DFT results

crystal & space group & case & functional & total carbon spin population [electrons] & total molybdenum spin population [electrons] & total silicon spin population [electrons] \\
\hline
4H-SiC & P63mc & Mo on Si's site, 4H polytype, charge -1, spin 3/2, on the quasi-cubic site of Si, about Cs symmetry & DD-PBE0 on HSE06 geometries & 0.51 & 1.87 & 0.62 \\